Computed values

Bi2STeBr2 (space group #156)
functional: HSE06+D3
theoretical bandgap energy: 1.55 eV

Cs3Li2Cl5 (space group Imm2)
functional: PET-OMAD-S (machine-learned potential)
cell volume per atom: 28.1 Å³/atom

Mg2SnSiN4 (space group #121), at 20 GPa
functional: PBEsol+D3(BJ)
theoretical lowest direct band-gap energy E_dir: 2.495 eV

AsP3O4F4 (space group P1)
functional: r2SCAN+D3(BJ)-ATM
theoretical lowest direct band-gap energy E_dir: 4.386 eV